First-principles data

Ti8N5 in P-4m2, no. 115, oxygen on the nitrogen site (site 2 of 4), substitution level 1/10 by SevenNet-l3i5 (machine-learned potential) => substitution energy -0.94 eV
ordered Mg0.5Zn0.5O in P4/mmm, no. 123 by PW91 => Hill shear modulus 90.23 GPa, VRH Young's modulus 228.3 GPa, Hill-averaged Poisson ratio 0.265, isotropic aggregate VP 7.416 km/s, polycrystalline transverse sound velocity 4.193 km/s, Debye temperature from elastic constants 647.9 K
MoSSe in P-6m2, no. 187, neutral lithium interstitial defect, calculated in a cell of 36 atoms by PBE+D3(BJ) => maximum host-atom displacement 1.420 Å
Ti2Sn in P63/mmc, (11-20) surface, 4.7 Å film by DFT-PBEsol => average nearest-neighbour interatomic distance 2.744 Å, extent of the slab's atomic coordinates along the surface normal 2.876 Å, shortest interatomic contact 2.708 Å
GaSBr in Pmmn, no. 59 by PBE+D3(BJ)+SOC => computed Eg^dir 1.478 eV
B1 ZnO by BLYP (remark: doubtful: it includes the strain energy of another functional's geometry) => ΔHf -1.34 eV atom⁻¹ [measured: ZnO (P63mc): formation enthalpy = -349.6 kJ/mol]
NbMoS4 in Cm by DFT-PBEsol (remark: doubtful) => density of states N(E) averaged over approximately EF ± 0.4 eV 0.433 states/eV per atom
ordered Hf0.25Zr0.75Se2 in P-3m1, no. 164, nanosheet, 2-layer-thick film by DFT (LDA) => ionization potential 5.71 eV